Computed values

fluorite CdF<sub>2</sub> (space group Fm-3m) was studied in r2SCAN+rVV10 with independent particles and HSE06's gap, at 589 nm, where its optical birefringence at λ = 589 nm (provided ħω is below the direct bandgap) equals 0.000 and its refractive index n at 589 nm (below the direct band gap) equals 1.60.
Within r²SCAN, SnCl<sub>3</sub> (tin chloride) (space group R-3) is found to have a computed energy gap of 2.10 eV.